DFT results

transition-state theory on rev-vdW-DF2//r2SCAN+rVV10 predicts that the reaction SiH3Cl(g) → SiH3* + Cl* (dissociative adsorption) at two neighbouring top atoms (bare C and bare C) on 4H-SiC(000-1) with all other sites capped by H (0.98 nm² surface cell) (remark: r2SCAN+rVV10 missed its lab check on barriers; a spin crossing wasn't calculated; its electronic state is in doubt) has a base-10 logarithm of the per-site rate (s⁻¹, per free site) of barrier crossing from the gas at 1 Torr and 1100 °C of 1.8, a base-10 logarithm of the per-site rate (s⁻¹, per free site) of barrier crossing from the gas at 1 Torr and 1350 °C of 2.0 and a base-10 logarithm of the per-site rate (s⁻¹, per free site) of barrier crossing from the gas at 1 Torr and 1600 °C of 2.2.
transition-state theory on HSE06-D3(BJ)//r2SCAN+rVV10 with a ωB97M-V cluster correction gives the reaction SiH2Cl2(g) → SiH2Cl* + Cl* (dissociative adsorption; SiH2Cl goes to the As atom and Cl to the Si atom) at the two atoms of one dimer (bare Si and bare As) on 2×1-reconstructed Si(001), otherwise H-terminated (2.36 nm² surface cell) (remark: r2SCAN+rVV10 missed its lab check on barriers; a barrierless path may exist; a lower path may exist) a base-10 logarithm of the per-site rate (s⁻¹, per free site) of barrier crossing from the gas at 1 Torr and 400 °C of -1.7, a base-10 logarithm of the per-site rate (s⁻¹, per free site) of barrier crossing from the gas at 1 Torr and 600 °C of -0.9, a base-10 logarithm of the per-site rate (s⁻¹, per free site) of barrier crossing from the gas at 1 Torr and 800 °C of -0.4, a base-10 logarithm of the per-site rate (s⁻¹, per free site) of barrier crossing from the gas at 1 Torr and 1000 °C of -0.1, a log10[k(400 °C)/s⁻¹], starting from the adsorbed state of 6.4 and a log10[k(600 °C)/s⁻¹], starting from the adsorbed state of 7.7.
transition-state theory on rev-vdW-DF2//r2SCAN+rVV10 gives the etch step (*Si)3Si(CH3) + HF(g) → (*Si)2SiF(CH3) + *SiH (HF breaking the Si-Si back bond) on slab of Si(111) in which every first-layer atom is bonded to one CH3 (1.15 nm² surface cell) (remark: r2SCAN+rVV10 missed its lab check on barriers; a lower path may exist) a log10 reaction rate (s⁻¹ per free site, from gas, 1 Torr, 25 °C) of -31.7, a log10 reaction rate (s⁻¹ per free site, from gas, 1 Torr, 250 °C) of -16.9, a log10 reaction rate (s⁻¹ per free site, from gas, 1 Torr, 600 °C) of -8.9 and a log base 10 of the per-second reaction rate constant of the adsorbed species at 25 °C of -24.7.
transition-state theory on rev-vdW-DF2//r2SCAN+rVV10 predicts that the reaction O-GaMe2* + O3 → O-GaMe(CH2-OOOH)* (oxidant's insertion; following O-H* + GaMe3 → O-GaMe2* + CH4; the grafted Ga is bonded to one O and one OH of the surface) on α-cristobalite SiO2(101) with 4.9 single silanols per nm² (1.63 nm² cell) (remark: not checked against measurements; one determinant describes ozone poorly) has a base-10 logarithm of the per-site rate (s⁻¹, per free site) of barrier crossing from the gas at 1 Torr and 100 °C of -4.2, a base-10 logarithm of the per-site rate (s⁻¹, per free site) of barrier crossing from the gas at 1 Torr and 200 °C of -2.9, a base-10 logarithm of the per-site rate (s⁻¹, per free site) of barrier crossing from the gas at 1 Torr and 300 °C of -2.1 and a base-10 logarithm of the per-site rate (s⁻¹, per free site) of barrier crossing from the gas at 1 Torr and 400 °C of -1.4.
transition-state theory on RPBE//r2SCAN+rVV10 gives the reaction AsH3(g) → AsH2* + H* (dissociative adsorption; AsH2 goes to the Si atom and H to the Ge atom) at the two atoms of one dimer (bare Si and bare Ge) on clean Si(001)-2x1 (2.36 nm² surface cell) (remark: r2SCAN+rVV10 missed its lab check on barriers) a base-10 logarithm of the per-site rate (s⁻¹, per free site) of barrier crossing from the gas at 1 Torr and 400 °C of 0.3, a base-10 logarithm of the per-site rate (s⁻¹, per free site) of barrier crossing from the gas at 1 Torr and 600 °C of 0.8, a base-10 logarithm of the per-site rate (s⁻¹, per free site) of barrier crossing from the gas at 1 Torr and 800 °C of 1.2, a base-10 logarithm of the per-site rate (s⁻¹, per free site) of barrier crossing from the gas at 1 Torr and 1000 °C of 1.4, a log10[k(400 °C)/s⁻¹], starting from the adsorbed state of 7.9 and a log10[k(600 °C)/s⁻¹], starting from the adsorbed state of 9.0.
transition-state theory on r2SCAN+rVV10 gives the reaction N-Ta(NMe2)4* + NH3 → N-Ta(NH2)(NMe2)3* + HNMe2 (co-reactant's ligand exchange; following N-H* + Ta(NMe2)5 → N-Ta(NMe2)4* + HNMe2; the grafted Ta is bonded to one NH of the surface) on β-Si3N4(0001) with 6.0 NH2 and 6.0 NH per nm² (1.50 nm² cell) (remark: this method missed its lab check on barriers) a base-10 logarithm of the per-site rate (s⁻¹, per free site) of barrier crossing from the gas at 1 Torr and 100 °C of -4.8, a base-10 logarithm of the per-site rate (s⁻¹, per free site) of barrier crossing from the gas at 1 Torr and 200 °C of -3.5, a base-10 logarithm of the per-site rate (s⁻¹, per free site) of barrier crossing from the gas at 1 Torr and 300 °C of -2.6, a base-10 logarithm of the per-site rate (s⁻¹, per free site) of barrier crossing from the gas at 1 Torr and 400 °C of -1.9, a log10[k(100 °C)/s⁻¹], starting from the adsorbed state of 0.8 and a log10[k(200 °C)/s⁻¹], starting from the adsorbed state of 2.9.
transition-state theory on HSE06-D3(BJ)//r2SCAN+rVV10 gives the etch step CH3F(g) → CH3 (on 1 N) + F (on 1 Al) (CH3F breaking its C-F bond) on bare AlN(10-10) slab (0.93 nm² surface cell) (remark: not checked against measurements) a log10 reaction rate (s⁻¹ per free site, from gas, 1 Torr, 250 °C) of 0.4, a log10 reaction rate (s⁻¹ per free site, from gas, 1 Torr, 600 °C) of 1.5, a log base 10 of the per-second reaction rate constant of the adsorbed species at 25 °C of -5.3, a log base 10 of the per-second reaction rate constant of the adsorbed species at 250 °C of 2.4 and a log base 10 of the per-second reaction rate constant of the adsorbed species at 600 °C of 6.5.
transition-state theory on RPBE//r2SCAN+rVV10 gives the reaction Ga(CH3)3(g) + H* → Ga(CH3)2* + CH4(g) (exchange with a surface group; the molecule's C atom bonds to the surface group's H atom, and the rest of the molecule stays on the surface) at a surface P atom on H-capped InP(001)-2×2 (a single H on every dimer, surface cell of 1.39 nm²) (remark: not checked against measurements) a base-10 logarithm of the per-site rate (s⁻¹, per free site) of barrier crossing from the gas at 1 Torr and 400 °C of -5.7, a base-10 logarithm of the per-site rate (s⁻¹, per free site) of barrier crossing from the gas at 1 Torr and 550 °C of -4.5 and a base-10 logarithm of the per-site rate (s⁻¹, per free site) of barrier crossing from the gas at 1 Torr and 700 °C of -3.7.
transition-state theory on RPBE//r2SCAN+rVV10 predicts that the reaction AsH3(g) → AsH2* + H* (dissociative adsorption) at the two atoms of one dimer (bare Si and bare Si) on clean Si0.25Ge0.75(001)-2×1 (2.51 nm² cell) (remark: r2SCAN+rVV10 missed its lab check on barriers; one random arrangement of the alloy) has a base-10 logarithm of the per-site rate (s⁻¹, per free site) of barrier crossing from the gas at 1 Torr and 300 °C of 0.4, a base-10 logarithm of the per-site rate (s⁻¹, per free site) of barrier crossing from the gas at 1 Torr and 400 °C of 0.7, a base-10 logarithm of the per-site rate (s⁻¹, per free site) of barrier crossing from the gas at 1 Torr and 500 °C of 0.9, a log10[k(300 °C)/s⁻¹], starting from the adsorbed state of 8.1, a log10[k(400 °C)/s⁻¹], starting from the adsorbed state of 8.8 and a log10[k(500 °C)/s⁻¹], starting from the adsorbed state of 9.2.
transition-state theory on HSE06-D3(BJ)//r2SCAN+rVV10 predicts that the reaction O-SiMe2(NMe2)* + H2O → O-SiMe2(OH)* + HNMe2 (co-reactant's ligand exchange; following O-H* + SiMe2(NMe2)2 → O-SiMe2(NMe2)* + HNMe2; the grafted Si is bonded to one O of the surface) on hydroxylated alpha-Al2O3 (0001) surface with 15.3 bridging OH groups per square nanometre (1.37 nm² surface cell) (remark: r2SCAN+rVV10 missed its lab check on barriers) has a base-10 logarithm of the per-site rate (s⁻¹, per free site) of barrier crossing from the gas at 1 Torr and 100 °C of -14.4, a base-10 logarithm of the per-site rate (s⁻¹, per free site) of barrier crossing from the gas at 1 Torr and 200 °C of -11.0, a base-10 logarithm of the per-site rate (s⁻¹, per free site) of barrier crossing from the gas at 1 Torr and 300 °C of -8.9, a base-10 logarithm of the per-site rate (s⁻¹, per free site) of barrier crossing from the gas at 1 Torr and 400 °C of -7.3, a log10[k(100 °C)/s⁻¹], starting from the adsorbed state of -12.0 and a log10[k(200 °C)/s⁻¹], starting from the adsorbed state of -7.0.